* transfer of CH₃ from adsorbed Si(CH₃)₃(OC(CF₃)(CHC(CF₃)(O))) to the Ir(111) surface to leave adsorbed Si(CH₃)₂(OC(CF₃)(CHC(CF₃)(O))): optB88-vdW//rev-vdW-DF2 (remark: not checked against measurements) surface reaction energy ΔE, each adsorbate in its own cell -0.73 eV
* bare (110) face of molybdenum, reaction Mo(NtBu)2(NMe2)2 → Mo(NtBu)2(NMe2)* + NMe2* (Mo(NtBu)2(NMe2)2 = bis(tert-butylimido)bis(dimethylamido)molybdenum) at a full inhibitor layer of acetylacetone (enol) (bound by Hacac → C5H7O2* + ½ H2; 3.3 per nm²), less one molecule per cell,, slab cell with a surface area of 1.54 nm²: r2SCAN+rVV10 (remark: not checked against measurements; a product has no bond to the surface, and might desorb) ΔE_r for forming the adsorbed products from the non-interacting reactants -0.58 eV
* SiF₂CH₃(ads) → CH₃(ads) + SiF₂(ads) on C49-TiSi₂(021) (Si termination, a < c < b): optB88-vdW//rev-vdW-DF2 (remark: not checked against measurements) surface reaction energy ΔE, each adsorbate in its own cell -0.06 eV
* β-Si₃N₄(0001) with mixed OH/NH termination (6.0 and 6.0 groups per nm², respectively), reaction O-H* + Hf(NMe2)4 → O-Hf(NMe2)3* + HNMe2 (Hf(NMe2)4 = tetrakis(dimethylamido)hafnium) at a full inhibitor layer of bis(dimethylamino)dimethylsilane (bound by SiMe2(NMe2)2 + H* → SiC4H12N* + C2H7N; 2.0 per nm²), less one molecule per cell,, slab cell with a surface area of 1.50 nm²: r2SCAN+rVV10 (remark: not checked against measurements; the separated products may be too high; the slab has a lower form) net reaction energy with reactants and products at infinite separation -1.66 eV
* the reaction Ru(cyclo[CH2CHCHCHCHCH])(CO)3* → Ru(CO)3* + cyclo[CH2CHCHCHCHCH]* on Ru(10-15): r2SCAN+rVV10//rev-vdW-DF2 (remark: this method puts whole depositions too far uphill) surface reaction energy ΔE, each adsorbate in its own cell -0.97 eV
* bare W(110), reaction [C5H4N]* + HfI4 → I* + [C5H4N]HfI3* at a full inhibitor layer of pyridine (bound by pyridine → C5H4N* + ½ H2; 4.7 per nm²), less one molecule per cell,, 1.48 nm² cell: rev-vdW-DF2//r2SCAN+rVV10 (remark: not checked against measurements) ΔE_r for forming the adsorbed products from the non-interacting reactants -1.25 eV
* amorphous WO₃, OH coverage 4.1 nm⁻² (native WOx model), reaction C2H5O* → C2H4 + O* + H* at a full inhibitor layer of ethanol (bound by EtOH + OH* → C2H5O* + H2O; 3.4 per nm²), slab cell with a surface area of 1.46 nm²: HSE06-D3(BJ)//r2SCAN+rVV10 (remark: r2SCAN+rVV10 missed its lab check on layers' densities and losses; may be too low, as electrons probably enter the slab's coarsely sampled conduction band; one patch of a glass that a learned potential made) heat of reaction at the DFT energy level (ΔE), to adsorbed products 0.77 eV, reaction energy ΔE, products fully separated 1.12 eV, product desorption energy 0.35 eV
* methylated amorphous SiO2 (a model of SiOCH), with 2.8 Si-CH3 and 1.4 OH per nm², reaction toluidine → C7H8N* + H* (by N-H scission, opening one of the surface's Si-O bonds; toluidine = p-toluidine), 1.45 nm² cell: ωB97M-V//r2SCAN+rVV10 (remark: not checked against measurements; one patch of a glass that a learned potential made; the slab may have a lower form) ΔE_r for forming the adsorbed products from the non-interacting reactants 0.34 eV
* amorphous HfO2 with 6.7 OH per nm², reaction O-H* + Hf(NMe2)4 → O-Hf(NMe2)3* + HNMe2 (Hf(NMe2)4 = tetrakis(dimethylamido)hafnium) at a full inhibitor layer of butylamine (bound by BuNH2 + OH* → C4H10N* + H2O; 4.2 per nm²), 1.19 nm² cell: rev-vdW-DF2//r2SCAN+rVV10 (remark: not checked against measurements; a surface atom is drawn up, over an unknown barrier; one patch of a glass that a learned potential made) ΔE_r for forming the adsorbed products from the non-interacting reactants 1.31 eV, net reaction energy with reactants and products at infinite separation 1.13 eV
* amorphous Ta₂O₅ surface with an OH density of 4.7 nm⁻², reaction [C6H6N]* + MoCl5 → Cl* + [C6H6N]MoCl4 at a full inhibitor layer of aniline (bound by aniline + OH* → C6H6N* + H2O; 3.9 per nm²), less one molecule per cell,, slab cell with a surface area of 1.27 nm²: optB88-vdW//r2SCAN+rVV10 (remark: not checked against measurements; in the adsorbed product the ligand only bridges to the surface; one patch of a glass that a learned potential made; the slab has a lower form) ΔE_r for forming the adsorbed products from the non-interacting reactants -0.59 eV
* SiHI₂(ads) → SiHI(ads) + I(ads) on Si-terminated Mo₃Si(110): RPBE//rev-vdW-DF2 (remark: not checked against measurements) surface reaction energy ΔE, each adsorbate in its own cell -0.07 eV
* the reaction SiH2SiH2* → 2 SiH2* on Si-terminated PtSi(011) (axes b < a < c): r2SCAN+rVV10//rev-vdW-DF2 (remark: not checked against measurements) surface reaction energy ΔE, each adsorbate in its own cell 0.48 eV
* Ta(NH₂)(HI)I₂* → Ta(NH₂)I₂* + HI* on the N-terminated ε-TaN(101̄1) surface: r2SCAN+rVV10//rev-vdW-DF2 (remark: this method puts whole depositions too far uphill) surface reaction energy ΔE, each adsorbate in its own cell -0.64 eV
* reaction Rh(Me-amd)(CO)2* + H* → Rh(CO)2* + HMe-amd* on Al/Rh-terminated RhAl(110), HMe-amd: N,N'-dimethylacetamidine, Me-amd: N,N'-dimethylacetamidinate: rev-vdW-DF2 (remark: this method puts whole depositions too far uphill) surface reaction energy ΔE, each adsorbate in its own cell -0.24 eV
* Ta(110) with 0.8 F per nm² on its terrace, etch step *TaOF2 + *F → TaOF3(g) (the Ta is an adatom, and takes F from the terrace), 1.23 nm² cell: rev-vdW-DF2//r2SCAN+rVV10 (remark: not checked against measurements; its electronic state is in doubt) ΔE to the separated products 3.24 eV, reaction energy excluding product desorption 0.38 eV, desorption energy (E_des) of the gas-phase product 2.86 eV
* the reaction cyclo[C(CH2CH3)(SiH2)CHCHCHCH]* → (EtCp)* + SiH2* on Ru/Si-terminated CsCl-type RuSi(110): r2SCAN+rVV10//rev-vdW-DF2 (remark: not checked against measurements) surface reaction energy ΔE, each adsorbate in its own cell 0.39 eV
* *CH₂CH₂OH → *CH₂CHOH + *H over Cu(111): RPBE//rev-vdW-DF2 (remark: not checked against measurements) surface reaction energy ΔE, each adsorbate in its own cell 0.06 eV
* the reaction NiH(tmeda)Cl* + H* → Ni(tmeda)Cl* + H2* on Al/Ni-terminated NiAl(110), tmeda: tetramethylethylenediamine: rev-vdW-DF2 (remark: this method puts whole depositions too far uphill) surface reaction energy ΔE, each adsorbate in its own cell 0.70 eV
* surface reaction CN* → C* + N* over the Si-terminated (110) plane of Mo₅Si₃: rev-vdW-DF2 (remark: not checked against measurements) surface reaction energy ΔE, each adsorbate in its own cell 0.07 eV
* reaction cyclo[CCCHCHCH]* → CCHCHCHC* on Al-terminated γ-TiAl(110): optB88-vdW//rev-vdW-DF2 (remark: not checked against measurements) surface reaction energy ΔE, each adsorbate in its own cell -0.52 eV
* dimerized (100) face of Si₀.₅Ge₀.₅ (2×1 reconstruction, every dimer atom singly H-terminated), reaction Si-H* + SiMe3(NMe2) → Si-NMe2* + SiHMe3 (SiMe3(NMe2) = (dimethylamino)trimethylsilane), slab cell with a surface area of 1.22 nm²: ωB97M-V//r2SCAN+rVV10 (remark: not checked against measurements; one random arrangement of the alloy) ΔE_r for forming the adsorbed products from the non-interacting reactants -0.45 eV, net reaction energy with reactants and products at infinite separation -0.11 eV, product desorption energy 0.34 eV
* Si₂H₆* dissociation to SiH₃SiH₂* + H* on the NiSi(111) surface exposing both Ni and Si: RPBE//rev-vdW-DF2 (remark: not checked against measurements) surface reaction energy ΔE, each adsorbate in its own cell -1.41 eV
* CH₃NCH* dissociation to CH₃N* + CH* on NbSi₂(101̄2)-Si: RPBE//rev-vdW-DF2 (remark: not checked against measurements) surface reaction energy ΔE, each adsorbate in its own cell -0.94 eV
* scission of surface-bound Ti(NH₂)Br₃ into surface-bound TiBr₃ and NH₂ on the N/Ti termination of TiN(100): RPBE//rev-vdW-DF2 (remark: this method puts whole depositions too far uphill) surface reaction energy ΔE, each adsorbate in its own cell 1.33 eV